First-principles data

Within PBEsol, Sc3Pd2Al4 (space group P-6, No. 174) (in the unit cell of Sc3Pd2In4) is found to have an elastic modulus C33 of 83.00 GPa, an elastic modulus C44 of 60.17 GPa, a ν_H of 0.197, an isotropic aggregate V_P of 5.187 km/s, a transverse acoustic velocity v_T in polycrystalline form of 3.188 km/s and a Debye temperature derived from elastic moduli of 386.7 K.
Within PBEsol, MgCoCu2B (space group P4/mmm, No. 123) is found to have an elastic modulus C33 of 351.4 GPa, an elastic modulus C44 of 35.73 GPa, a ν_H of 0.325, an isotropic aggregate V_P of 5.974 km/s, a transverse acoustic velocity v_T in polycrystalline form of 3.040 km/s and a Debye temperature derived from elastic moduli of 446.4 K.
Within PBEsol, CsHgTlCl6 (space group P312, No. 149) is found to have an elastic modulus C33 of 15.10 GPa, an elastic modulus C44 of 5.63 GPa, a ν_H of 0.374, an isotropic aggregate V_P of 2.263 km/s, a transverse acoustic velocity v_T in polycrystalline form of 1.016 km/s and a Debye temperature derived from elastic moduli of 105.0 K.
Within LDA, MnCoHfSi2 (space group I-4m2, No. 119) is found to have an elastic modulus C33 of 307.7 GPa, an elastic modulus C44 of 101.8 GPa, a ν_H of 0.316, an isotropic aggregate V_P of 6.070 km/s, a transverse acoustic velocity v_T in polycrystalline form of 3.148 km/s and a Debye temperature derived from elastic moduli of 445.5 K.
Within r2SCAN, TaNb2W4Ti (space group R-3m, No. 166) is found to have an elastic modulus C33 of 316.1 GPa, an elastic modulus C44 of 86.80 GPa, a ν_H of 0.358, an isotropic aggregate V_P of 4.798 km/s, a transverse acoustic velocity v_T in polycrystalline form of 2.259 km/s and a Debye temperature derived from elastic moduli of 296.8 K.
YScSb (space group I4/mmm) was studied in r2SCAN, where its elastic modulus C33 equals 141.8 GPa, its elastic modulus C44 equals 42.54 GPa, its ν_H equals 0.260, its isotropic aggregate V_P equals 4.870 km/s, its transverse acoustic velocity v_T in polycrystalline form equals 2.775 km/s and its Debye temperature derived from elastic moduli equals 310.8 K.
Within r2SCAN, Ta4Ag (space group I4/m, No. 87) is found to have an elastic modulus C33 of 247.6 GPa, an elastic modulus C44 of 70.95 GPa, a ν_H of 0.359, an isotropic aggregate V_P of 4.115 km/s, a transverse acoustic velocity v_T in polycrystalline form of 1.932 km/s and a Debye temperature derived from elastic moduli of 247.1 K.
TiGeO4 (space group I41/amd, No. 141) was studied in PBEsol, where its elastic modulus C33 equals 383.4 GPa, its elastic modulus C44 equals 90.67 GPa, its ν_H equals 0.341, its isotropic aggregate V_P equals 8.140 km/s, its transverse acoustic velocity v_T in polycrystalline form equals 4.002 km/s and its Debye temperature derived from elastic moduli equals 612.0 K.
Within PBEsol, Ni2B (space group P63/mmc, No. 194) is found to have an elastic modulus C33 of 399.1 GPa, an elastic modulus C44 of 88.40 GPa, a ν_H of 0.369, an isotropic aggregate V_P of 6.318 km/s, a transverse acoustic velocity v_T in polycrystalline form of 2.879 km/s and a Debye temperature derived from elastic moduli of 465.1 K.
Within HSE06, BiGaCl6 (space group R-3, No. 148) is found to have an elastic modulus C33 of 55.81 GPa, an elastic modulus C44 of 26.20 GPa, a ν_H of 0.212, an isotropic aggregate V_P of 3.441 km/s, a transverse acoustic velocity v_T in polycrystalline form of 2.081 km/s and a Debye temperature derived from elastic moduli of 232.7 K.
Mo4AlGeC2 (space group P-6m2, No. 187) (in the unit cell of Nb4AlGeC2) was studied in r2SCAN, where its elastic modulus C33 equals 245.3 GPa, its elastic modulus C44 equals 76.54 GPa, its ν_H equals 0.269, its isotropic aggregate V_P equals 5.724 km/s, its transverse acoustic velocity v_T in polycrystalline form equals 3.220 km/s and its Debye temperature derived from elastic moduli equals 437.9 K.
Within PBEsol, AuPbTeF (space group P4/nmm, No. 129) is found to have an elastic modulus C33 of 70.51 GPa, an elastic modulus C44 of 25.83 GPa, a ν_H of 0.348, an isotropic aggregate V_P of 2.994 km/s, a transverse acoustic velocity v_T in polycrystalline form of 1.445 km/s and a Debye temperature derived from elastic moduli of 173.8 K.
Within PBEsol, CdCr2TiO6 (space group R3, No. 146) is found to have an elastic modulus C33 of 247.5 GPa, an elastic modulus C44 of 82.73 GPa, a largest local spin magnetic moment μ_spin of 2.515 Bohr magnetons, a ν_H of 0.328, an isotropic aggregate V_P of 7.280 km/s and a transverse acoustic velocity v_T in polycrystalline form of 3.687 km/s.
Within PBEsol, Cu4Co3IrTe8 (space group R-3m, No. 166) is found to have an elastic modulus C33 of 220.0 GPa, an elastic modulus C44 of 5.40 GPa and a ν_H of 0.395.
CsCrTe2 (space group R3m, No. 160) was studied in PBEsol, where its elastic modulus C33 equals 68.49 GPa, its elastic modulus C44 equals 21.60 GPa, its largest local spin magnetic moment μ_spin equals 3.077 Bohr magnetons, its MCA energy (positive for easy-axis anisotropy) equals 0.063 meV atom⁻¹, its K_MCA (> 0 for an easy axis) equals 0.326 MJ/m³ and its μ_orb of the most magnetic element equals 0.036 Bohr magnetons.
MgZrCoRh (space group P-42m, No. 111) was studied in PBEsol, where its elastic modulus C33 equals 238.1 GPa, its elastic modulus C44 equals 69.21 GPa, its ν_H equals 0.311, its isotropic aggregate V_P equals 5.552 km/s, its transverse acoustic velocity v_T in polycrystalline form equals 2.909 km/s and its Debye temperature derived from elastic moduli equals 391.6 K.
Within HSEsol, Y4InS3 (space group I4/mmm) is found to have an elastic modulus C33 of 213.7 GPa, an elastic modulus C44 of 34.86 GPa, a ν_H of 0.243, an isotropic aggregate V_P of 5.449 km/s, a transverse acoustic velocity v_T in polycrystalline form of 3.173 km/s and a Debye temperature derived from elastic moduli of 370.5 K.
BeHgSiSe4 (space group I-4) (on the lattice of BeHgGeSe4) was studied in PBEsol, where its elastic modulus C33 equals 60.46 GPa, its elastic modulus C44 equals 32.35 GPa, its ν_H equals 0.250, its isotropic aggregate V_P equals 3.581 km/s, its transverse acoustic velocity v_T in polycrystalline form equals 2.067 km/s and its Debye temperature derived from elastic moduli equals 238.3 K.
V5MoRu4 (space group P4/mmm, No. 123) was studied in r2SCAN, where its elastic modulus C33 equals 411.2 GPa, its elastic modulus C44 equals 103.2 GPa, its ν_H equals 0.325, its isotropic aggregate V_P equals 6.589 km/s, its transverse acoustic velocity v_T in polycrystalline form equals 3.354 km/s and its Debye temperature derived from elastic moduli equals 469.8 K.
Within HSE06, HfPd2O6 (space group P-31m, No. 162) is found to have an elastic modulus C33 of 265.3 GPa, an elastic modulus C44 of 152.2 GPa, a ν_H of 0.299, an isotropic aggregate V_P of 6.824 km/s, a transverse acoustic velocity v_T in polycrystalline form of 3.651 km/s and a Debye temperature derived from elastic moduli of 546.1 K.
CoPd5Si3 (space group I-4m2) was studied in PBEsol, where its elastic modulus C33 equals 296.4 GPa, its elastic modulus C44 equals 51.63 GPa, its ν_H equals 0.353, its isotropic aggregate V_P equals 5.577 km/s, its transverse acoustic velocity v_T in polycrystalline form equals 2.660 km/s and its Debye temperature derived from elastic moduli equals 365.5 K.
Within r2SCAN, Mg4MnSe4Te (space group I-4, No. 82) is found to have an elastic modulus C33 of 59.65 GPa, an elastic modulus C44 of 23.47 GPa, a largest local spin magnetic moment μ_spin of 4.475 Bohr magnetons, a ν_H of 0.347, an isotropic aggregate V_P of 4.382 km/s and a transverse acoustic velocity v_T in polycrystalline form of 2.121 km/s.
Pb2Ti2O5 (space group P4/mmm, No. 123) was studied in r2SCAN, where its elastic modulus C33 equals 95.58 GPa, its elastic modulus C44 equals 37.38 GPa, its ν_H equals 0.293, its isotropic aggregate V_P equals 4.856 km/s, its transverse acoustic velocity v_T in polycrystalline form equals 2.629 km/s and its Debye temperature derived from elastic moduli equals 363.3 K.
W6AgSe8 (space group R-3, No. 148) was studied in r2SCAN, where its elastic modulus C33 equals 167.7 GPa, its elastic modulus C44 equals 25.43 GPa, its ν_H equals 0.331, its isotropic aggregate V_P equals 2.880 km/s, its transverse acoustic velocity v_T in polycrystalline form equals 1.448 km/s and its Debye temperature derived from elastic moduli equals 174.9 K.